* thermal ALD of Ru on Ru(0001) from Ru(cymene)(chd), then O2, then H2, doses: 10 Pa for 2 s then 100 Pa for 10 s then 100 Pa for 10 s, with 5 s purges, chd: 1,3-cyclohexadiene, cymene: p-cymene: a mean-field microkinetic model on r2SCAN+rVV10//rev-vdW-DF2 (worse than guessing on published processes) (remark: this model missed its lab check; the model has no sink for the precursor's carbon, so any that stays limits growth; self-limited growth) net Ru deposition per ALD cycle at 200 °C 0.23 atoms/nm², net Ru deposition per ALD cycle at 300 °C 1.9 atoms/nm², net Ru deposition per ALD cycle at 400 °C 1.6 atoms/nm²